Q: What does r2SCAN meta-GGA give for interstitial Si near the interface of SiO2 on Si3N4 (2.3 Å into the amorphous Si3N4 from interface 1, bonded to 2 N at charge +2, bonded to 1 N + 3 Si at charge -2) (remark: one site in one model; its rebonding leaves an atom further out short of a bond; the same calculation in HSE06 missed its lab check)?
A: The transition level above valence band of amorphous Si3N4 (+1/0) is 2.02 eV.